First-principles data

| crystal | symmetry | case | method | electron affinity [eV] |
|---|---|---|---|---|
| InAlP₂ | P4̄m2, no. 115 | (100) surface plane, 18.0 Å thick layer | r2SCAN+D3(BJ) | 4.16 |